Computed values

Hg₂Mg₄SeTe₅ (space group P3m1, trigonal), uniaxial strain ∥ [112̄0]: +1.6% by r2SCAN meta-GGA => lowest Γ-point phonon frequency excluding acoustic modes (imaginary reported as negative) 15.80 cm^-1
RbSbO₂ (space group C2/c, monoclinic) by PET-OMAD-S (machine-learned potential) => lowest Γ-point phonon frequency excluding acoustic modes (imaginary reported as negative) 55.41 cm^-1